Holes in ordered Mg0.25Hg0.75S in P-43m was studied in r2SCAN with spin–orbit coupling (remark: The undoped crystal's own electrons and holes change the coefficient by 10 μV/K or more up to 10¹⁹ per cm³ at 900 K, and the second set's often at heavier doping and lower temperature too. Those values hang on the gap, and on giving electrons and holes the same relaxation time. r2SCAN usually makes a gap too narrow. HSE06 gives these bands a gap of 1.36 eV), where its Seebeck coefficient S at T = 300 K and doping concentration 1e+18 cm⁻³ equals 621 uV/K, its Seebeck coefficient S at T = 300 K and doping concentration 1e+19 cm⁻³ equals 424 uV/K, its Seebeck coefficient S at T = 300 K and doping concentration 1e+20 cm⁻³ equals 232 uV/K and its Seebeck coefficient S at T = 300 K and doping concentration 1e+21 cm⁻³ equals 76 uV/K.
Within HSE06 with spin–orbit coupling, negative charge carriers (e⁻) in LaBi5O9 in Cm is found to have a Seebeck coefficient S at T = 300 K and doping concentration 1e+18 cm⁻³ of -554 uV/K, a Seebeck coefficient S at T = 300 K and doping concentration 1e+19 cm⁻³ of -358 uV/K, a Seebeck coefficient S at T = 300 K and doping concentration 1e+20 cm⁻³ of -170 uV/K and a Seebeck coefficient S at T = 300 K and doping concentration 1e+21 cm⁻³ of -39 uV/K.
Within r2SCAN with spin–orbit coupling, negative charge carriers (e⁻) in half-Heusler LaPdBi (remark: The undoped crystal's own electrons and holes change the coefficient by 10 μV/K or more up to 10¹⁹ per cm³ at 300 K, up to 10²⁰ at 600 K and up to 10²⁰ at 900 K, and the second set's often at heavier doping and lower temperature too. Those values, of which some even have their sign reversed, hang on the gap, and on giving electrons and holes the same relaxation time. HSE06 gives these bands a gap of 0.24 eV) is found to have a Seebeck coefficient S at T = 300 K and doping concentration 1e+18 cm⁻³ of -104 uV/K, a Seebeck coefficient S at T = 300 K and doping concentration 1e+19 cm⁻³ of -396 uV/K, a Seebeck coefficient S at T = 300 K and doping concentration 1e+20 cm⁻³ of -220 uV/K and a Seebeck coefficient S at T = 300 K and doping concentration 1e+21 cm⁻³ of -55 uV/K.
Within r2SCAN with spin–orbit coupling, holes in Bi3GaO6 in Cmc2_1 is found to have a Seebeck coefficient S at T = 300 K and doping concentration 1e+18 cm⁻³ of 688 uV/K, a Seebeck coefficient S at T = 300 K and doping concentration 1e+19 cm⁻³ of 491 uV/K, a Seebeck coefficient S at T = 300 K and doping concentration 1e+20 cm⁻³ of 300 uV/K and a Seebeck coefficient S at T = 300 K and doping concentration 1e+21 cm⁻³ of 146 uV/K.